Calculated properties

amorphous-phase InGaZnO4, O atom (bonded to 2 In and 1 Ga; 3.45 Å from the defect) at an O vacancy holding two H (charge 0; as two H on metals; the missing O was bonded to 2 In and 1 Zn; nearest metals In at 2.0 Å, In at 2.4 Å, Zn at 3.2 Å, Ga at 3.3 Å and Ga at 3.6 Å) by r2SCAN (remark: not checked against measurements; a learned potential made the glass; with the core hole its sign may differ) → O 1s binding energy shift without final-state effects, relative to the O average in the defect-free film -0.06 eV, change in the atom's initial-state O 1s binding energy on introducing the defect -0.05 eV